At the r2SCAN+rVV10 level, Zn2BaAs2 in Fddd, #70 shows an electron effective mass of 0.29 m_e.

According to r²SCAN, VRh5Ga4 in Cmmm has a density of 10.3 g/cm³.

According to r²SCAN, VMoMn4 in C2 has an electrons per atom (filled shells, V 3d) of 3.9, a band centre from the Fermi level (filled shells, V 3d) of -1.54 eV, an electrons per atom (filled shells, Mo 4d) of 5.5, a band centre from the Fermi level (filled shells, Mo 4d) of -2.05 eV, an electrons per atom (filled shells, Mn 3d) of 5.7 and a band centre from the Fermi level (filled shells, Mn 3d) of -2.88 eV.

According to r²SCAN, AuPd2 in Immm, #71 has a states at the Fermi level of 1.10 per eV per atom.